First-principles data

r2SCAN gives tetragonal Rh<sub>2</sub>TeO<sub>6</sub> (space group P4<sub>2</sub>/mnm) a distance between the nearest tellurium and oxygen atoms of 1.96 Å and a distance between the nearest rhodium and oxygen atoms of 2.01 Å.
r2SCAN predicts that orthorhombic YFe<sub>6</sub>Ga<sub>6</sub> (space group Immm) has a u<sub>rms</sub>(Y) along a at 298 K of 0.079 Å, an Y rms displacement from equilibrium along b, ⟨u_b²⟩^(1/2), at 298 K of 0.080 Å, a root-mean-square displacement of yttrium along the c axis at 298 K of 0.072 Å, a u<sub>rms</sub>(Fe) along a at 298 K of 0.064 Å, a Fe rms displacement from equilibrium along b, ⟨u_b²⟩^(1/2), at 298 K of 0.068 Å and a root-mean-square displacement of iron along the c axis at 298 K of 0.065 Å.
r²SCAN and PBEsol+U predicts that monoclinic Cu<sub>4</sub>FeGe<sub>2</sub>S<sub>7</sub> (space group C2) has an elastic stiffness C44 of 51.5 GPa, an elastic stiffness C55 of 31.4 GPa, an elastic stiffness C66 of 50.6 GPa, an elastic stiffness C15 of -13.3 GPa, an elastic stiffness C25 of -2.4 GPa and an elastic stiffness C35 of 11.4 GPa.
r2SCAN predicts that monoclinic Ga<sub>4</sub>SnS<sub>7</sub> (space group Pc) (remark: without LO-TO splitting) has a top zone-centre optical mode of 405 cm^-1.
r2SCAN predicts that trigonal Fe<sub>2</sub>Co<sub>3</sub>Ge (space group P-3m1) (at a temperature of 600 K) (remark: metallic, and in good metals electrons carry most of the heat; the lattice part leaves out scattering by electrons, so may be too high) has a κ<sub>L</sub> of 14 W/m·K, a lattice thermal conductivity κ<sub>pure</sub> of isotopically pure material of 14 W/m·K, a κ<sub>lat</sub> (grain size 100 nm) of 12 W/m·K, a thermal diffusivity of the lattice of 4.0 mm²/s, an isochoric volumetric heat capacity of 3.49 MJ/(m³ K) and a heat-capacity-weighted anharmonic phonon linewidth as a percentage of frequency of 0.82.
r²SCAN+U gives ZnCoSnO4 (space group Imma) a root-mean-square displacement of Zn along one axis at 0 K of 0.041 Å, a root-mean-square displacement of Co along one axis at 0 K of 0.040 Å, a root-mean-square displacement of Sn along one axis at 0 K of 0.030 Å and a root-mean-square displacement of O along one axis at 0 K of 0.052 Å.
r2SCAN predicts that triclinic SrAl<sub>2</sub>(P<sub>2</sub>O<sub>7</sub>)<sub>2</sub> (space group P-1) has a distance between the nearest phosphorus and oxygen atoms of 1.49 Å, a distance between the nearest aluminum and oxygen atoms of 1.84 Å and a distance between the nearest strontium and oxygen atoms of 2.47 Å.
r2SCAN gives orthorhombic CuBSe<sub>2</sub> (space group Pna2<sub>1</sub>) an index of refraction for a-polarized light of 2.947, a n<sub>b</sub> of 2.882 and a refractive index n<sub>c</sub> (E ∥ c) of 2.986.
r²SCAN+U gives rhombohedral NiTi<sub>3</sub>V<sub>2</sub>(PO<sub>4</sub>)<sub>6</sub> (space group R3) (at a temperature of 300 K) a size of cubic forces relative to harmonic forces in per cent for classical thermal motion of 13, a 4ph percentage of the scattering rate of heat-carrying modes of 14 and a coherences' conductivity κ<sub>C</sub> as a percentage of total lattice thermal conductivity of 17.
r²SCAN and r²SCAN+rVV10 gives rhombohedral Ca<sub>2</sub>TeSe (space group R-3m) a total (electronic + ionic) dielectric constant of 11.2.
r²SCAN with spin–orbit coupling gives hole carriers in orthorhombic TiRuSi (space group Pnma) (remark: The undoped crystal's own electrons and holes change the coefficient by 10 μV/K or more up to 10²¹ per cm³ at 300 K, up to 10²¹ at 600 K and up to 10²¹ at 900 K, and the second set's often at heavier doping and lower temperature too. Those values, of which some even have their sign reversed, hang on the overlap, and on giving electrons and holes the same relaxation time. HSE06 gives these bands no gap) a thermoelectric power (TEP) at 900 K with doping of 1e+18 per cubic centimetre of -22 μV K⁻¹, a thermoelectric power (TEP) at 900 K with doping of 1e+19 per cubic centimetre of -22 μV K⁻¹, a thermoelectric power (TEP) at 900 K with doping of 1e+20 per cubic centimetre of -19 μV K⁻¹ and a thermoelectric power (TEP) at 900 K with doping of 1e+21 per cubic centimetre of 12 μV K⁻¹.
r²SCAN with spin–orbit coupling gives monoclinic AgGa<sub>5</sub>Te<sub>8</sub> (space group C2) (remark: The undoped crystal's own electrons and holes change the coefficient by 10 μV/K or more up to 10¹⁸ per cm³ at 300 K, up to 10¹⁹ at 600 K and up to 10²⁰ at 900 K, and the second set's often at heavier doping and lower temperature too. Those values, of which some even have their sign reversed, hang on the gap, and on giving electrons and holes the same relaxation time. r2SCAN usually makes a gap too narrow. HSE06 gives these bands a gap of 0.56 eV) a smallest eigenvalue of the σ/τ tensor at zero doping and 300 K of 0.012 ×10¹⁸ per Ω m s, a smallest eigenvalue of the σ/τ tensor at zero doping and 600 K of 0.29 ×10¹⁸ per Ω m s and a smallest eigenvalue of the σ/τ tensor at zero doping and 900 K of 1.2 ×10¹⁸ per Ω m s.
r2SCAN predicts that Ba3Te2O9 (space group R-3c) has a root-mean-square displacement of barium along the c axis at 298 K of 0.141 Å, a 298 K rms displacement ⟨u_⊥c²⟩^(1/2) of barium atoms of 0.097 Å, a root-mean-square displacement of tellurium along the c axis at 298 K of 0.128 Å, a 298 K rms displacement ⟨u_⊥c²⟩^(1/2) of tellurium atoms of 0.074 Å, a root-mean-square displacement of oxygen along the c axis at 298 K of 0.139 Å and a 298 K rms displacement ⟨u_⊥c²⟩^(1/2) of oxygen atoms of 0.101 Å.
r2SCAN predicts that MgHgS2 (space group R3m) has a pressure shift rate of the highest-frequency vibrational mode of 9.6 cm-1/GPa, a −∂ln ν/∂ln V for the topmost phonon mode of 1.71, a lowest mode Grüneisen parameter γ<sub>i</sub>, excluding modes below 50 cm-1 of 0.93 and a B of 59 GPa.
r²SCAN+rVV10 predicts that TaS4 (space group C2/c) has a formation enthalpy of -0.70 eV per atom.
HSE06 with spin–orbit coupling predicts that hole carriers in double perovskite NaBa<sub>2</sub>ReO<sub>6</sub> has a thermoelectric power (TEP) at 600 K with doping of 1e+18 per cubic centimetre of 837 μV K⁻¹, a thermoelectric power (TEP) at 600 K with doping of 1e+19 per cubic centimetre of 638 μV K⁻¹, a thermoelectric power (TEP) at 600 K with doping of 1e+20 per cubic centimetre of 440 μV K⁻¹ and a thermoelectric power (TEP) at 600 K with doping of 1e+21 per cubic centimetre of 242 μV K⁻¹.